Calculated properties

* NO(ads) on N(CH3)2-precovered Mo(110) with a N(CH3)2 areal density of 4.5 × 10^14 cm⁻², cell cross-section 1.12 nm^2: rev-vdW-DF2 (remark: the layer rearranges into a higher form than its reference, and a lower one may exist) minimum bond length from adsorbed-species nitrogen to surface molybdenum 2.00 Å, minimum bond length from adsorbed-species oxygen to surface molybdenum 2.10 Å, N-O bond length of the adsorbed species 1.43 Å